r²SCAN gives Y₃CuSiSe₇ in P6₃ a gap slope with pressure of -50.7 meV/GPa, a calculated gap slope with log volume of 2.96 eV, a calculated least direct gap slope with log volume of 2.46 eV and a hydrostatic bulk modulus of 58.3 GPa.
r²SCAN+rVV10 gives AgBiSnS₃ in P2₁/m a gap slope with pressure of 41.1 meV/GPa, a calculated gap slope with log volume of -0.83 eV and a hydrostatic bulk modulus of 20.2 GPa.
r²SCAN predicts that ErBi₂O₄Cl in P4/mmm (remark: 4f levels left out) has a gap slope with pressure of -19.6 meV/GPa, a calculated gap slope with log volume of 1.39 eV, a calculated least direct gap slope with log volume of 2.16 eV and a hydrostatic bulk modulus of 71.2 GPa.
r²SCAN gives NaHF₂ in R3̄m a gap slope with pressure of 103 meV/GPa, a calculated gap slope with log volume of -3.56 eV, a calculated least direct gap slope with log volume of -4.03 eV and a hydrostatic bulk modulus of 34.6 GPa.
r²SCAN gives Mg₂Ti₃O₈ in C2/m a gap slope with pressure of -0.5 meV/GPa, a calculated gap slope with log volume of 0.08 eV, a calculated least direct gap slope with log volume of -0.28 eV and a hydrostatic bulk modulus of 154 GPa.
r²SCAN+U+rVV10 gives Tl₂CoBr₄ in P2₁/m a gap slope with pressure of -163 meV/GPa, a calculated gap slope with log volume of 2.76 eV, a calculated least direct gap slope with log volume of 2.44 eV, a log moment slope with log volume of 0.03 and a hydrostatic bulk modulus of 17.0 GPa.
r²SCAN+rVV10 predicts that RbInBr₃ in P3̄ has a gap slope with pressure of -31.6 meV/GPa, a calculated gap slope with log volume of 0.48 eV, a calculated least direct gap slope with log volume of 0.32 eV and a hydrostatic bulk modulus of 15.1 GPa.
r²SCAN+rVV10 gives C₂₄H₃₄N₂O₂Si₂ in P1̄ a gap slope with pressure of -71.7 meV/GPa, a calculated gap slope with log volume of 0.79 eV, a calculated least direct gap slope with log volume of 0.79 eV and a hydrostatic bulk modulus of 11.0 GPa.
r²SCAN gives SrLa₂IrO₆ in P2₁/c a gap slope with pressure of -0.7 meV/GPa, a calculated gap slope with log volume of 0.09 eV, a calculated least direct gap slope with log volume of -0.24 eV, a log moment slope with log volume of 0.23 and a hydrostatic bulk modulus of 135 GPa.
r²SCAN+rVV10 gives SrBiS2F in P4/nmm a gap slope with pressure of -26.4 meV/GPa, a calculated gap slope with log volume of 1.52 eV, a calculated least direct gap slope with log volume of 1.51 eV and a hydrostatic bulk modulus of 57.6 GPa.
r²SCAN gives BaSrZnWO₆ in F4̄3m a gap slope with pressure of -14.7 meV/GPa, a calculated gap slope with log volume of 2.17 eV, a calculated least direct gap slope with log volume of -2.07 eV and a hydrostatic bulk modulus of 148 GPa.
r²SCAN+rVV10 gives C10H7NS in P-1 a gap slope with pressure of -66.9 meV/GPa, a calculated gap slope with log volume of 0.69 eV, a calculated least direct gap slope with log volume of 0.65 eV and a hydrostatic bulk modulus of 10.3 GPa.
r²SCAN predicts that Cu₂MnSnTe₂S₂ in C2 has a gap slope with pressure of 25.9 meV/GPa, a calculated gap slope with log volume of -1.51 eV, a calculated least direct gap slope with log volume of -1.51 eV, a log moment slope with log volume of 0.12 and a hydrostatic bulk modulus of 58.4 GPa.
r²SCAN predicts that TaNb₃(PO₄)₆ in R3 has a gap slope with pressure of 15.7 meV/GPa, a calculated gap slope with log volume of -1.03 eV, a calculated least direct gap slope with log volume of -0.91 eV, a log moment slope with log volume of 0.06 and a hydrostatic bulk modulus of 65.9 GPa.
r²SCAN predicts that Sr₂AgF₆ in P1̄ has a gap slope with pressure of 4.0 meV/GPa, a calculated gap slope with log volume of -0.23 eV, a calculated least direct gap slope with log volume of 2.85 eV, a log moment slope with log volume of 0.15 and a hydrostatic bulk modulus of 57.9 GPa.
r²SCAN gives BaCaB₂O₅ in P2₁/c a gap slope with pressure of 110 meV/GPa, a calculated gap slope with log volume of -7.40 eV, a calculated least direct gap slope with log volume of -7.40 eV and a hydrostatic bulk modulus of 67.0 GPa.